Calculated properties

hexagonal Ag<sub>3</sub>Sn (P6<sub>3</sub>/mmc)
functional: DFT-r2SCAN
density of states within about 0.2 eV of the Fermi energy: 0.258 states/eV per atom

La2Pd6B (R-3m), (0001) surface, 20.5 Å film
functional: optPBE-vdW
density of states within about 0.2 eV of the Fermi energy: 0.350 states/eV per atom

monoclinic WCl<sub>4</sub> (tungsten tetrachloride) (C2/m), neutral W-site vacancy, supercell of 40 atoms, under chlorine-rich conditions
functional: PET-OMat-S (machine-learned potential)
remark: doubtful: it includes the strain energy of another functional's geometry
ΔE<sub>f</sub>: -1.65 eV

orthorhombic InAl<sub>2</sub>AsSb<sub>2</sub> (Imm2)
functional: WC
incompressibility: 55 GPa

stannite-type Cu<sub>2</sub>ZnSiTe<sub>4</sub>, substitutional Na impurity at the Cu site, 1/10 substitution
functional: DFT-HSE06
computed maximum bandgap in the neighbourhood of the Fermi energy: 1.201 eV
computed occupied-unoccupied gap: 1.201 eV
measured: undoped Cu2ZnSiTe4 (tetragonal, I-42m): band gap 1.47 eV

WMoS3Se, sheet
functional: N12
remark: doubtful
CBM depth below vacuum: 3.95 eV

orthorhombic Y<sub>3</sub>AlC<sub>3</sub> (Pmma), substitutional Ga impurity at the Al site, 1/4 substitution
functional: DFT (LDA)
density of states within about 0.4 eV of the Fermi energy: 0.319 states/eV per atom

CrCo3 (P4/mmm), neutral Co-on-Cr antisite, 32-atom cell
functional: DFT-r2SCAN
remark: doubtful
average nearest-neighbor outward relaxation at the defect site: 0.024 Å
maximum displacement of a host atom from its unrelaxed position: 0.065 Å

tetragonal MgBeSnPbAs<sub>4</sub> (I-4)
functional: mBEEF
direction-averaged hole mass m<sub>h</sub> (harmonic mean): 0.135 mₑ
ΔH<sub>mix</sub> relative to MgBeSn<sub>2</sub>As<sub>4</sub> (I-4) and MgBePb<sub>2</sub>As<sub>4</sub> (I-4): 5.471 meV per atom

trigonal CdGa<sub>2</sub>HfO<sub>6</sub> (P-3m1), (11-20)-oriented surface, film thickness 6.8 Å
functional: HISS
CBM depth below vacuum: 3.00 eV

tetragonal ZrRuPdGa (I-4m2)
functional: SCAN+rVV10
density of states within about 0.4 eV of the Fermi energy: 0.301 states/eV per atom

orthorhombic In<sub>3</sub>GaAl<sub>3</sub>P<sub>7</sub> (Imm2), neutral In-site vacancy (site 3 of 3), 28-atom simulation cell, with respect to the elemental phases
functional: DFT-PBEsol
ΔE<sub>f</sub>: 4.23 eV

triclinic CdCu<sub>5</sub>As<sub>2</sub>S<sub>6</sub>Se<sub>2</sub> (P1), close dopant pair
functional: HISS
remark: doubtful: it includes the strain energy of another functional's geometry
pair interaction energy E<sub>int</sub> (negative values indicate attraction): -0.178 eV

dehydroxylated pyrophyllite (Al2Si4O11) (P-1)
functional: r2SCAN+rVV10
computed lowest direct band-gap energy E<sub>dir</sub>: 4.844 eV

tetragonal RuPtNiAl<sub>3</sub> (P4mm), (110)-oriented surface, film thickness 8.6 Å
functional: DFT-HSE06
work function: 4.91 eV

tetragonal MnFe<sub>4</sub>Pt<sub>4</sub>Ni (P4mm)
functional: SevenNet-0 (machine-learned potential)
remark: not the ground state
incompressibility: 155 GPa

ScI3, Y substituting for Sc in a sheet, 1 in 8
functional: r2SCAN+D3(BJ)-ATM
substitution energy E<sub>sub</sub>: -0.75 eV

hexagonal Pd<sub>6</sub>Sb<sub>2</sub>P (P-62m), (10-10)-oriented surface, film thickness 12.0 Å
functional: optB88-vdW
remark: doubtful: it includes the strain energy of another functional's geometry
surface energy σ: 0.74 J/m^2

tetragonal NbVCo<sub>2</sub> (P4/mmm)
functional: DFT-PBEsol
density of states within about 0.4 eV of the Fermi energy: 1.172 states/eV per atom
spin polarisation near the Fermi level: 15.87 %
maximum local spin moment: 0.363 μB

monoclinic Fe<sub>8</sub>Co<sub>2</sub>Si (C2/m)
functional: DFT-PBEsol
average volume per atom: 10.8 A^3/atom

zinc-blende indium(III) arsenide, substitutional W impurity at the In site, 1/16 substitution
functional: SCAN+rVV10
remark: doubtful
total spin magnetic moment of the cell: 1.074 μB
maximum local spin moment: 0.737 μB

rhombohedral Sc<sub>2</sub>BiSe (R-3m), substitutional Ta impurity at the Sc site, 1/14 substitution
functional: DFT-HSE06
substitution energy E<sub>sub</sub>: 3.07 eV

monoclinic InAl<sub>5</sub>Sb<sub>6</sub> (Pm)
functional: DFT-HSE06
computed maximum bandgap in the neighbourhood of the Fermi energy: 1.667 eV
computed occupied-unoccupied gap: 1.667 eV

orthorhombic Zn<sub>5</sub>S<sub>3</sub>Se<sub>2</sub> (Imm2), (100)-oriented surface, film thickness 5.8 Å
functional: DFT-HSE06
computed E<sub>g</sub>: 3.26 eV

monoclinic Hf<sub>3</sub>SnS<sub>4</sub>Se<sub>2</sub>Te<sub>2</sub> (Cm)
functional: r2SCAN+D3(BJ)
mass density: 6.412 g/cm^3
average nearest-neighbor distance: 2.602 Å
unit-cell parameter a: 12.61 Å
b: 7.498 Å
lattice parameter c: 9.054 Å
β angle of the conventional unit cell: 133.7 deg

monoclinic Cs<sub>2</sub>Tl<sub>3</sub>Cl<sub>5</sub> (C2/m), (100)-oriented surface, film thickness 20.0 Å
functional: DFT-HSE06
VBM depth below vacuum: 5.79 eV

tetragonal Li<sub>2</sub>AgAsS<sub>4</sub> (I-42m), (100)-oriented surface, film thickness 5.5 Å
functional: DFT-HSE06
surface energy σ: 0.39 J/m^2

MgLaZnIn2 (I-4m2), neutral In vacancy, 25-atom cell, from the pure elements
functional: optB88-vdW
remark: doubtful: it includes the strain energy of another functional's geometry
ΔE<sub>f</sub>: 0.61 eV

monoclinic Ta<sub>2</sub>TiO<sub>6</sub> (C2/m)
functional: DFT-r2SCAN
unit-cell parameter a: 9.080 Å
b: 6.767 Å
lattice parameter c: 7.392 Å
β angle of the conventional unit cell: 113.9 deg

Pd8As2P (P-1)
functional: rev-vdW-DF2
density of states within about 0.4 eV of the Fermi energy: 0.362 states/eV per atom

hexagonal ScRhAs (P-62m), (10-10)-oriented surface, film thickness 11.4 Å
functional: r2SCAN+SOC
work function: 3.54 eV

cubic TaOsSb (F-43m)
functional: OFR2
direction-averaged hole mass m<sub>h</sub> (harmonic mean): 0.559 mₑ